DFT results

Crystal & Symmetry & System & Method & Remark & Highest phonon wavenumber at q = 0 (without LO–TO splitting) [1/cm] \\
\hline
Li2LuYSe4 & P2/m & on the lattice of Li2LaYSe4 & PBEsol & without LO-TO splitting & 243 \\
LaBiO$_{2}$Se & #107 & at the lattice parameters of LaBiO$_{2}$Te & r2SCAN & without LO-TO splitting & 397 \\